First-principles data

At the transition-state theory on optB88-vdW//r2SCAN+rVV10 level, the reaction O-H* + Ru(tmm)(CO)3 → O-Ru(CO)3(tmm·H)* (Ru(tmm)(CO)3 = tricarbonyl(trimethylenemethane)ruthenium) at a full inhibitor layer of 3-hexyne (bound by hexyne + H* → C6H11*; 2.7 per nm²), less one molecule per cell, on amorphous TiO2 with 4.1 OH per nm² (1.46 nm² cell, gas at 10 Pa) (remark: not checked against measurements; one patch of a glass that a learned potential made; with estimated vibrations) shows an Arrhenius activation energy at 250 °C, relative to the adsorbed state of 1.05 eV, a log k (base 10, k in s⁻¹) for the surface reaction from the adsorbed state at 250 °C of 2.1, a log k<sub>b</sub> (base 10, backward reaction, s⁻¹) at 250 °C of 2.0 and a log10 of the forward rate per site in s⁻¹ at 250 °C, ignoring the reverse reaction of -3.8. At the rev-vdW-DF2 level, SiHN(CH3)2 adsorbed on Si-terminated C49-TiSi2(021) (axes a < c < b) (remark: this method missed its lab check) shows a reaction energy of formation from gaseous CH<sub>4</sub>, NH<sub>3</sub>, SiH<sub>4</sub> and H<sub>2</sub> of 0.44 eV. According to DFT-PBEsol, an isolated W adatom on a pseudomorphic Nb monolayer on Mo(110) (remark: not checked against measurements; the added element's arrangement is assumed) has an E<sub>d</sub> (hopping, easiest direction) of 0.431 eV. At the ωB97X-D3(BJ) level, the SiH<sub>2</sub>Cl<sub>2</sub> + H<sub>2</sub>O<sub>2</sub> → SiHCl<sub>2</sub>OOH + H<sub>2</sub> TS (protolysis, gas phase) (singlet path) shows a magnitude of the imaginary wavenumber of 1372 cm⁻¹, a bond length d_Si–H of the additional bond between the two reacting species of 1.93 Å, a MBO(Si–H) for the additional bond between reactants 1 and 2 of 0.15 and a net Hirshfeld charge on the first reactant moiety of -0.08 e.